Simulation summary

ZrPb2O4 (Ccce) / HSE06 / ΔE_f -2.1 eV/atom
NaCl-type LaAs / r2SCAN+rVV10 / ΔE_f -1.8 eV/atom; vs lab value: formation enthalpy = -73 kcal/mol, or -1.58 eV/atom (NaCl structure)
CAsOF7 (P-1) / rev-vdW-DF2 / ΔE_f -1.9 eV/atom
HgSbO3 (P41212) / r2SCAN / ΔE_f -1.2 eV/atom
Sn7Ba4Rb2Sb2O24 (P-1) / r2SCAN / ΔE_f -2.1 eV/atom
Sc4SbSeBr4 (P-3m1) / r2SCAN / ΔE_f -1.7 eV/atom
YNi2B2C (I4/mmm) / r2SCAN / ΔE_f -0.6 eV/atom
HfPbO3 (R3c) / r2SCAN+rVV10 / ΔE_f -2.8 eV/atom
AlCuLi2Si2 (P-4m2) / r2SCAN / ΔE_f -0.1 eV/atom
Bi6Ba2O8Se3 (P-4m2) / BEEF-vdW / ΔE_f -1.3 eV/atom
InSiSe3 (R-3) / r2SCAN+rVV10 / ΔE_f -0.6 eV/atom
Sn4AlInNa2 (Cc) / r2SCAN+rVV10 / ΔE_f -0.2 eV/atom
Sc2LiF7 (I-4m2) / r2SCAN / ΔE_f -4.0 eV/atom
TaSnS2 (P63/mmc) / r2SCAN+rVV10 / ΔE_f -1.0 eV/atom
RbPbF3 (Amm2) / r2SCAN+rVV10 / ΔE_f -2.7 eV/atom
SrTeO3 (Pbca) / r2SCAN / ΔE_f -2.0 eV/atom